Computed values

FeCo2Pd in P4mm | PET-OMat-S (machine-learned potential) | second-order elastic constant C44 95.07 GPa | VRH Poisson's ratio 0.317 | longitudinal acoustic velocity (polycrystalline average) 5.235 km s⁻¹ | S-wave velocity of the polycrystalline material 2.710 km s⁻¹ | Debye temperature from elastic constants 391.0 K
rhombohedral Mn3 Ru1 Te8 in R-3, rhombohedral | PET-OMat-S (machine-learned potential) | second-order elastic constant C44 73.66 GPa
rhombohedral Hg3 S3 Se2 Zn2 in R3m, rhombohedral | SevenNet-l3i5 (machine-learned potential) | second-order elastic constant C44 13.97 GPa | VRH Poisson's ratio 0.360 | longitudinal acoustic velocity (polycrystalline average) 3.387 km s⁻¹ | S-wave velocity of the polycrystalline material 1.585 km s⁻¹ | Debye temperature from elastic constants 180.1 K
tetragonal Ga2 P1 Sb1 in P-4m2, tetragonal | PBEsol | second-order elastic constant C44 46.49 GPa | VRH Poisson's ratio 0.249 | empirically estimated Vickers hardness 5.862 GPa | longitudinal acoustic velocity (polycrystalline average) 4.797 km s⁻¹ | S-wave velocity of the polycrystalline material 2.771 km s⁻¹ | Debye temperature from elastic constants 317.6 K